First-principles data

PrPdZn intermetallic in P-62m, single aluminum impurity atom by DFT (r2SCAN) (remark: it replaces Zn; with a chemical potential of -0.44 eV for the replaced atom) → heat of solution from its element -0.79 eV
Hf5Te4 (hafnium telluride) in I4/m, single chromium impurity atom by DFT (r2SCAN) (remark: it replaces Hf; with a chemical potential of -0.25 eV for the replaced atom) → heat of solution from its element 1.09 eV
Ni3Sn4 intermetallic in C2/m, single manganese impurity atom by DFT (r2SCAN) (remark: it replaces Ni; with a chemical potential of -0.42 eV for the replaced atom) → heat of solution from its element 0.07 eV
hexagonal close-packed aluminum, single copper impurity atom by DFT (r2SCAN) (remark: it replaces Al) → heat of solution from its element 0.00 eV, change of volume -6.1 Å³ per solute atom, strongest binding with a neighbouring vacancy 0.08 eV